First-principles data

At the HSE06 level, Hg2NBr [P63/mmc] shows a computed least direct gap of 2.42 eV.
According to HSE06, BaLu<sub>2</sub>ZnO<sub>5</sub> (barium lutetium zinc oxide) [Imm2] has a computed least direct gap of 4.56 eV.